Calculated properties

Formula, Symmetry, Case, Theory, Remark, Workfunction [eV]
monoclinic Cu2SiTe3, Cc, "(0 1 0)-oriented surface, 18.7 Å thick", WC, doubtful, 4.8
tetragonal PtRu2Ti3, P4/mmm, "(1 1 0)-oriented surface, 6.6 Å thick", DFT (r2SCAN), -, 4.4